Q: What does r2SCAN+rVV10 give for the (1 1 0) facet of Sr₄ThO₄N (I4/mmm)?
A: The work function is 2.89 eV.

Task: estimate the r2SCAN+rVV10 result for the (0 0 1) facet of Sc₄SnSe₃ (P4/nmm).
Answer: work function 4.61 eV

Task: estimate the r²SCAN result for the (001) surface of Ni5Si4 (P21/m) (no spin).
Answer: work function 4.73 eV

Task: estimate the r²SCAN result for the (1 1̄ 1) facet of Magnéli phase Ti₈O₁₅.
Answer: work function 4.55 eV

Task: estimate the r²SCAN result for the (1 0 2) facet of CoPdPt₂ (P4/mmm).
Answer: work function 5.23 eV

Q: What does r²SCAN give for the (0001) surface of Hf5Pb2B8 (R-3m)?
A: The work function is 4.53 eV.

Q: What does r²SCAN give for the (0 1 0) facet of RbHf₄Ta₂N₉ (Cmmm)?
A: The work function is 3.94 eV.

Task: estimate the DFT-LDA result for the (1 0 5) facet of V₂Re (I4/mmm).
Answer: work function 4.57 eV

Task: estimate the r2SCAN+rVV10 result for the (0 1 0) facet of LaPtCd₂ (Cmcm).
Answer: work function 3.04 eV

Task: estimate the r²SCAN result for the (1 0 1) facet of Nb₇Mo₂C₈ (C2/m).
Answer: work function 3.83 eV

Task: estimate the r²SCAN result for the (1 1 0) facet of NiAlSi (F4̄3m) (NSP calculation).
Answer: work function 4.78 eV

Task: estimate the r²SCAN result for the (2 2 1) facet of Pd₂TaGa (Fm3̄m).
Answer: work function 4.66 eV

Q: What does r²SCAN give for the (20-21) surface of Mo3AlB8 (P6/mmm)?
A: The work function is 4.64 eV.

Q: What does r²SCAN give for the (1 1 1) facet of HfNi₁₂Zn₃ (Im3̄m)?
A: The work function is 4.64 eV.

Q: What does r2SCAN+rVV10 give for the (0001) facet of hcp elemental cadmium (P6₃/mmc)?
A: The work function is 3.96 eV.
Experimentally, Cd (hcp, P63/mmc) has a work function of 4.08 eV.

Q: What does r²SCAN give for the (1 0 3) facet of Y₂Pd₅Si₂ (P4/mmm)?
A: The work function is 3.98 eV.